HSE run on ordered CdS0.8Se0.2 (R3m), at 4 GPa finished: unit cell dimension a = 4.112 Å, lattice constant c = 50.43 Å, mass density = 5.190 g/cm³, ⟨dNN⟩ = 2.507 Å, smallest first-neighbour distance of sulfur = 2.492 Å, maximum distance from S to its first-shell neighbors = 2.507 Å